Computed values

Compound; Space group; Functional; Reflectance dip wavelength [nm]; R at the reflectance dip [%]
barium strontium gallium germanide BaSrGa₂Ge₂; P6₃/mmc; r2SCAN meta-GGA; 470; 37
calcium yttrium selenide CaY₃Se₄; I4/mmm; r2SCAN meta-GGA; 440; 6